Calculated properties

When La at the Σ9 (221)[1-10] symmetric tilt grain boundary in bcc Mo (substituting on the most compressed Mo site, one solute atom per 0.89 nm²) is calculated with r²SCAN (remark: this method missed its lab check), the E_seg relative to a substitutional site in bulk Mo (negative if bound) is -0.38 eV.

We ran r²SCAN on rhodium at the coincidence-lattice interface between the (001) faces of Mo and TiN (solute substitution for Mo at a distance of 1.8 Å from the interface plane, one solute per 0.79 nm², 8:9 surface-cell coincidence, 45° rotation, strain on TiN -0.7% and -0.7%) (remark: not checked against measurements; an idealized interface, with no sites tried inside the TiN) and found that its E_seg relative to a substitutional site in bulk Mo (negative if bound) is -2.61 eV.